* Au3InO2 (Pmma, no. 51), ε_[001] = +0.75%, uniaxial: PET-OMat-S (machine-learned potential) E_strained − E_unstrained 0.090 meV/atom, σ (uniaxial, tension positive) 0.202 GPa